When SnGa$_{4}$Sb$_{2}$Te (I-42m) is calculated with HSE, the calculated energy band gap is 0.79 eV. When bismuthinite (Bi$_{2}$S$_{3}$) is calculated with r2SCAN+rVV10, the E$_{b}$ (hydrogenic acceptor) is 9.0 meV, the a$_{B}$* of a hydrogen-like acceptor is 14.0 Å and the static dielectric constant for point-charge screening is 57.0. When interstitial O in Ti4MoGe3 (I4/mcm) is calculated with r²SCAN, the E$_{b}$ of one added O atom is 2.68 eV, the relaxation volume Ω$_{rel}$ of an interstitial oxygen atom is 9.8 Å^3 and the Δμ$_{tot}$ of the cell upon incorporation of a single O atom is 0.00 μ_B. When WFeLaCaO$_{6}$ (P1) is calculated with r2SCAN+U, the crystallographic density D$_{x}$ is 6.84 g/cm3 and the decomposition energy (negative if stable) is 51 meV/atom. We ran r²SCAN on the (100) surface of fcc Fe (Fm-3m) and found that its E$_{vac}$ − E$_{F}$ is 4.55 eV. As measured, Fe (γ, Fm-3m) has a work function of 4.31 eV (thermionic). When Co$_{7}$Sc$_{3}$B$_{2}$ (R-3m) is calculated with r²SCAN, the G is 69 GPa and the Young modulus is 182 GPa. When In$_{2}$SrAs$_{2}$ (P6$_{3}$/mmc) is calculated with r2SCANh, the E$_{f}$ is -0.83 eV/atom. We ran RPA on RPBE's orbitals, for r2SCAN+rVV10's lowest face on SbSe2 (C2/m) and found that its surface energy in the random phase approximation is 0.20 J/m2.